Crystal; Space group; System; Functional; Energy above the competing phase assemblage at the GGA-PBEsol level [meV atom⁻¹]
NaPd3H; Pm-3m; compare: mixture; PBEsol against the same mixture; 48
Li3Cu2SbO6; C2/c; compare: mixture; PBEsol against the same mixture relaxed again; 42
orthorhombic LuY2BeB5; Amm2; compare: mixture; PBEsol against the same mixture; 71
cubic Mg6Ni16P7; Fm-3m; compare: mixture; PBEsol against the same mixture; 6
LiCa2Pd2; Immm; compare: mixture; PBEsol against the same mixture; -20
Pd2Cu2Zn3Sn; R-3m; compare: mixture; PBEsol against the same mixture; 58
kotulskite (PdTe); P63/mmc; compare: mixture; PBEsol against the same mixture; 2